{"formula": "monoclinic Rb2SrCd2O4", "sg": "C2/m, #12", "xc": "r²SCAN", "volume [Å³ per atom]": 19.9}